- SrIn2P2 (#166), Cd_In defect, substitution level 1/14: r2SCAN a-axis length 4.143 Å, c 26.66 Å, avg. dopant–NN distance (4 neighbors) 2.674 Å, per-atom volume change ΔV/V0 -0.062 %
- A15 Nb3In, Cr_Nb defect, substitution level 1/24: PBEsol a-axis length 5.247 Å, avg. dopant–NN distance (14 neighbors) 3.037 Å, per-atom volume change ΔV/V0 -0.741 %
- Ca2Ni4ZnP3 (#115): r2SCAN a-axis length 3.948 Å, c 9.296 Å
- YTi2Co3 (#123), vanadium dopant on a Ti site, substitution level 1/8: r2SCAN a-axis length 3.074 Å, c 9.516 Å, avg. dopant–NN distance (8 neighbors) 2.535 Å, per-atom volume change ΔV/V0 3.215 %
- Ni2ZrGe2 (#139): r2SCAN a-axis length 3.836 Å, c 9.952 Å, ρ_calc 8.023 g/cm^3, average nearest-neighbor distance ⟨dNN⟩ 2.438 Å, minimum nearest-neighbour distance 2.306 Å
- Sc8C3O (#166), Zr_Sc defect (next to 3 C), substitution level 1/16: r2SCAN a-axis length 6.585 Å, c 16.26 Å, avg. dopant–NN distance (3 neighbors) 2.250 Å, per-atom volume change ΔV/V0 -0.084 %
- TiSbTe (#71): r2SCAN a-axis length 3.767 Å, unit-cell parameter b 5.688 Å, c 13.06 Å, ρ_calc 7.054 g/cm^3, average nearest-neighbor distance ⟨dNN⟩ 2.823 Å, minimum nearest-neighbour distance 2.811 Å
- ScTlIn2Cl6 (#146): PBEsol a-axis length 7.564 Å, c 18.52 Å
- 2H-molybdenum(IV) telluride (#194), Ti_Mo defect, substitution level 1/8: r2SCAN+rVV10 a-axis length 3.568 Å, c 14.06 Å, avg. dopant–NN distance (6 neighbors) 2.718 Å, per-atom volume change ΔV/V0 0.595 %
- Y5Au2Sb (#140), Li_Au defect, substitution level 1/8: r2SCAN a-axis length 8.085 Å, c 13.05 Å, avg. dopant–NN distance (9 neighbors) 3.107 Å, per-atom volume change ΔV/V0 0.251 %
- SrZn2Al5 (#71): r2SCAN a-axis length 4.205 Å, unit-cell parameter b 7.281 Å, c 9.995 Å
- Fe3O4 (triiron tetraoxide) (#38), Ga_Fe defect (site 1 of 2), substitution level 1/18: r2SCAN a-axis length 9.862 Å, unit-cell parameter b 2.779 Å, c 9.816 Å, avg. dopant–NN distance (6 neighbors) 2.066 Å, per-atom volume change ΔV/V0 -0.008 %